Task: estimate the SCAN result for tetragonal strontium barium hafnium oxide (SrBaHf₂O₆) (space group P4/mmm) (remark: doubtful: it includes the strain energy of another functional's geometry).
Answer: ΔH$_f$ -3.73 eV/atom

Task: estimate the GGA-PBEsol result for Cu$_4$NH (space group P$\bar{4}$3m, #215) (with the lattice vectors of Cu$_4$NF).
Answer: theoretical band gap 0.00 eV

Task: estimate the r²SCAN result for a 2D slab of PbFI.
Answer: IP 6.88 eV

Task: estimate the GGA-PBEsol result for Ba$_3$VMnO$_8$ (space group R3m, #160).
Answer: net magnetic moment μ 0.15 μ_B/atom